Calculated properties

Compound, Space group, System, Functional, Result, measured
orthorhombic Pb2InNbO6, No. 38, ε_biax = -2% in the (100) plane, DFT (PBE), E_strained − E_unstrained 4.757 meV/atom; ⟨σ∥⟩ (tension positive) -2.432 GPa, -
tetragonal WP2, No. 139, -, PBE+D3(BJ), mass per unit volume 10.23 g/cc; average nearest-neighbor distance 2.580 Å; a-axis lattice constant 3.198 Å; cell parameter along the c axis 7.800 Å; average distance from the P site to its 4 nearest neighbors 2.587 Å, WP2 (phase not stated): density 9.17 g/cm³ (X-ray)